Computed values

At the PBE+D3(BJ) level, a tellurium-on-arsenic substitution (TeAs) in Ga2AsBi [R3m, #160] (1 in 13) shows an electronic DOS in a window of about ±0.4 eV centered on the Fermi energy of 0.121 states/eV per atom.